Si (elemental silicon) [Fd3̄m], ordered alloy with germanium at a site fraction x = 1/32 on the silicon sublattice, neutral Si₃₁Ge supercell, space group I4̄3m, uniaxial tension along [111], all other stress components relaxed
functional: r²SCAN
true stress at 15% elongation: 20.4 GPa
true stress at 17.5% elongation: 21.1 GPa
true stress at 20% elongation: 21.1 GPa
true stress at 22.5% elongation: 20.2 GPa